When beta-MoGe2 (I4/mmm) is calculated with RPBE, the lattice parameter along the a axis is 3.356 Å and the cell length c is 8.340 Å. Measurements on MoGe2 (I4/mmm) find a = 3.313, c = 8.195 Å (β, X-ray diffraction).

We ran DFT-PBEsol on SrTiO<sub>3</sub> (perovskite, 4 f.u. cell, 1 Ba in place of Sr) ((111) film at 0% biaxial strain, space group Pm, pseudocubic axes a ≤ b ≤ c) (remark: not checked against measurements; for one orientation of the dopants) and found that its unit-cell edge length a is 3.912 Å, its b-axis lattice constant is 3.921 Å, its unit-cell dimension c is 3.921 Å, its formula unit volume V<sub>fu</sub> is 60.13 Å3, its avg. ∠M–X–M (X = anion linking MX₆ octahedra) is 174.7 ° and its maximum angular distortion of the unit cell from 90° is 0.1 °.

When wurtzite-structure Al<sub>0.75</sub>Sc<sub>0.25</sub>N with 16.7% of its cation sites occupied by Y ((0001) growth plane, -2% biaxial strain, disorder represented by a single quasi-random Al<sub>28</sub>Sc<sub>12</sub>Y<sub>8</sub>N<sub>48</sub> supercell) is calculated with DFT-r2SCAN (remark: not checked against measurements), the unit-cell edge length a is 3.287 Å and the cell length c is 5.204 Å.

When cubic HgY (#221) is calculated with DFT-PBEsol, the lattice parameter along the a axis is 3.666 Å. When HgY (Pm-3m) is measured, a = 3.682 Å (CsCl type, 298 K).

When B3-type AlN with Lu at 16.7% cation-site occupancy (unstressed, disorder represented by a single Al<sub>40</sub>Lu<sub>8</sub>N<sub>48</sub> quasirandom cell) is calculated with r2SCAN+rVV10 (remark: not checked against measurements), the unit-cell edge length a is 4.486 Å.

When D022 Al3Ta (I4/mmm) (D022 structure) is calculated with DFT-r2SCAN, the lattice parameter along the a axis is 3.8353 Å and the cell length c is 8.5044 Å. Experimentally, it has a = 3.84 Å (tI8).

We ran DFT-PBEsol on AlN:Sc (4.17 cat%), layered hexagonal structure with the layers fixed flat (unstressed, disorder represented by a single Al<sub>46</sub>Sc<sub>2</sub>N<sub>48</sub> quasirandom cell) and found that its unit-cell edge length a is 3.319 Å and its cell length c is 4.156 Å.

When rock salt Al0.83Sc0.17N with Y on 2.08% of the cation sites (stress-free, one quasi-random Al39Sc8YN48 cell) is calculated with DFT-r2SCAN (remark: not checked against measurements), the unit-cell edge length a is 4.157 Å.